{"compound": "Nb3Zr", "space_group": "Cmmm", "method": "ADP (force field)", "remark": "doubtful: it relaxed to a cell whose proportions differ from the given one's by over 8%", "cell volume per atom [Å3/atom]": 18.9}
{"compound": "SnPbSTe", "space_group": "Pmmn", "system": "uniaxial strain ε = +2.4% along [001]", "method": "DFT-PBE", "cell volume per atom [Å3/atom]": 30.2}
{"compound": "CaMgB8", "space_group": "Pmn21", "system": "-1.5% biaxial strain in the (001) plane", "method": "DFT-PBE", "cell volume per atom [Å3/atom]": 9.2}
{"compound": "Fe2LaSi2", "space_group": "I4/mmm", "method": "PET-MAD-S 1.6 (machine-learned potential)", "cell volume per atom [Å3/atom]": 16.5}